Calculated properties

- amorphous In-Ga-Zn oxide (In:Ga:Zn = 1:3:2), O atom (bonded to 2 Ga and 2 Zn at 1.89 to 2.25 Å), defect-free, quenched sample 4: LAK on r2SCAN geometries (remark: such values missed their lab check; a learned potential made the glass) ¹⁷O quadrupole coupling constant (C_Q) -2.29 MHz
- amorphous In-Zn-O with In:Zn = 1:3, O atom (bonded to 4 Zn; 3.55 Å from the defect) at interstitial H (charge +1; as a hydroxyl; nearest metals Zn at 2.3 Å, Zn at 2.4 Å, Zn at 2.5 Å, Zn at 2.6 Å and Zn at 2.7 Å): LAK on r2SCAN geometries (remark: such values missed their lab check; a learned potential made the glass) ¹⁷O quadrupole coupling constant (C_Q) 2.07 MHz
- amorphous In-Ga-Zn-O (In:Ga:Zn = 3:1:2), O atom (bonded to 2 In and 1 Ga; 3.18 Å from the defect) at an O vacancy (charge +2; the missing O was bonded to 2 In and 1 Ga; nearest metals In at 2.3 Å, In at 2.4 Å, Ga at 2.6 Å, Zn at 3.4 Å and Ga at 3.5 Å): LAK on r2SCAN geometries (remark: such values missed their lab check; a learned potential made the glass) ¹⁷O quadrupole coupling constant (C_Q) 4.65 MHz
- low-density amorphous InGaZnO4 (5.24 g/cm³), O atom (bonded to 2 In and 1 Ga at 1.84 to 2.12 Å), pristine structure from quench run 1: HSE06 on r2SCAN geometries (remark: such values missed their lab check; a learned potential made the glass) ¹⁷O quadrupole coupling constant (C_Q) 4.73 MHz
- amorphous In-Ga-Zn-O (In:Ga:Zn = 5:1:6), O atom (bonded to 1 In and 3 Zn; 3.04 Å from the defect) at an O vacancy holding one H (charge +1; as H on metal; the missing O was bonded to 1 In, 1 Ga and 1 Zn; nearest metals Ga at 1.8 Å, Zn at 2.0 Å, In at 2.5 Å, Zn at 3.3 Å and In at 3.8 Å): r2SCAN (remark: such values missed their lab check; a learned potential made the glass) ¹⁷O quadrupole coupling constant (C_Q) 1.39 MHz, quadrupole asymmetry parameter η 0.50
- amorphous In-Ga-Zn-O (In:Ga:Zn = 2:1:1), O atom (bonded to 1 Ga and 2 Zn; 1.74 Å from the defect) at interstitial H (charge -1; as a hydroxyl; nearest metals Ga at 2.3 Å, Ga at 2.4 Å, Zn at 2.6 Å, Zn at 2.6 Å and Zn at 2.6 Å): LAK on r2SCAN geometries (remark: such values missed their lab check; a learned potential made the glass; it may ionize in a larger cell; metals trap two of the electrons, and in HSE06 such forms are almost never as stable as charge +1) ¹⁷O quadrupole coupling constant (C_Q) -4.26 MHz
- amorphous In-Ga-Zn-O (In:Ga:Zn = 2:1:2), O atom (bonded to 3 In and 1 Zn at 1.97 to 2.35 Å), pristine structure from quench run 3: r2SCAN with semicore states (remark: such values missed their lab check; a learned potential made the glass) ¹⁷O quadrupole coupling constant (C_Q) 2.88 MHz
- amorphous In-Ga-Zn oxide (In:Ga:Zn = 2:2:1), O atom (bonded to 2 In and 1 Ga at 1.86 to 2.13 Å), defect-free, quenched sample 7: HSE06 on r2SCAN geometries (remark: such values missed their lab check; a learned potential made the glass) ¹⁷O quadrupole coupling constant (C_Q) 6.11 MHz